{"formula": "fluorinated m-HfO2(-111) (18.3 F/nm²)", "case": "one impact of a neutral 15 eV Ar atom, incident along the normal, aimed at a point 0.1 Å from the middle of the widest gap between the top atoms, on a line that passes 1.73 Å from F 1.0 Å above the top and 1.85 Å from F 0.3 Å above the top, slab at 0 K, at the moment of the greatest force on the projectile", "xc": "r²SCAN molecular dynamics", "remark": "one trajectory, not a mean", "force on the projectile [eV/Å]": 34.9, "distance from the projectile to the nearest Hf atom [Å]": 1.79, "depth of the projectile (below the host's highest atom, negative above it) [Å]": -1.20}
{"formula": "W(100) without adsorbates", "case": "one impact of a neutral 25 eV He atom, incident along the normal, on a line that passes 0.81 Å from W at the top and 1.67 Å from W 1.5 Å below the top, slab at 0 K, at the moment of the greatest force on the projectile", "xc": "r²SCAN molecular dynamics", "remark": "one trajectory, not a mean", "force on the projectile [eV/Å]": 69.6, "distance from the projectile to the nearest W atom [Å]": 1.06, "depth of the projectile (below the host's highest atom, negative above it) [Å]": 0.79, "kinetic energy of the projectile [eV]": 0.29}